Simulation summary

r²SCAN predicts that CsAs3F10 (Cm) has a V/N of 20 Å^3/atom.
r²SCAN gives Pr4Cu2O7 (C2/m) a V/N of 15 Å^3/atom.
r2SCAN+rVV10 predicts that RbTiCl3 (Cmcm) has a V/N of 25 Å^3/atom.
r²SCAN predicts that KMo2Cl7 (C2) has a V/N of 25 Å^3/atom.
r²SCAN gives ThIrGe3 (I4mm) a V/N of 20 Å^3/atom.
r2SCAN+rVV10 predicts that Ba(OH)F·H2O (Pm) has a V/N of 10 Å^3/atom.
r²SCAN predicts that ZrPd2Si2 (I4/mmm) has a V/N of 16 Å^3/atom.
HSE06+D3 gives ZrGeBr6 (R-3) a V/N of 29 Å^3/atom.